Computed values

Calculations on tetragonal intermetallic Rh5Ir3 [P4/mmm] with r²SCAN yield a ρ of 16.29 g/cm³, an E_hull (compound itself excluded from the hull) of 10 meV/atom, an atomisation energy per atom of 6.09 eV per atom and a DOS at the Fermi level of 1.10 per eV per atom.
Calculations on rhombohedral Ca2PI(10-11) grown on tetragonal Ga2AsP(100) [zincblende (110)] with r2SCAN+rVV10 with HSE06 band edges yield an Ev(Ca2PI) - Ev(Ga2AsP) of -0.399 eV and an Ec(Ca2PI) - Ec(Ga2AsP) of 0.166 eV.
With r2SCAN+rVV10 with HSE06 band edges, we obtain for orthorhombic AlO2H(100) grown on hexagonal Al5C3N(0001) an Ev(AlO2H) - Ev(Al5C3N) of -3.91 eV and an Ec(AlO2H) - Ec(Al5C3N) of 1.64 eV.
With r2SCAN+rVV10, we obtain for P63mc CdBr2(0001) [4H polytype] on P21/c La2Si2O7(001) a work of separation W_sep of 0.212 J m⁻², a closest atomic contact across the interface of 3.02 Å and a potential step due to the interface dipole of -1.38 eV.